DFT results

Crystal & Method & Result \\
\hline
(10-12) ruthenium grain boundary with the atom at the spacious site removed & r2SCAN (our DFT code, on a learned potential's structure, grain ang: 16, mesh ang: 50, relaxed ang: 10) & segregation energy per defect -0.38 eV \\
a (10-11) grain boundary in Ru with S for its tight atom & LDA (VASP, on a learned potential's structure, mesh ang: 32) & segregation energy per defect -1.33 eV; boundary energy -0.99 J/m² \\
sulfur migrating across the O–Si(IV)–O unit around site 128 (166° and 131° Si–O–Si bridges) in SiO2 glass with a single oxygen vacancy & r2SCAN (VASP, relaxed, arrangements: 3) & energy change in the hop -0.240 eV \\
sample 3 of silicon contacted by amorphous Ti0.33Si0.67 with the Si atom at site 2 of plane 1 (adjacent to 1 Ti and 4 Si) replaced by B & r2SCAN (our DFT code, on VASP's structure) & segregation energy from the bulk -0.45 eV; shift of the electron barrier -0.02 eV \\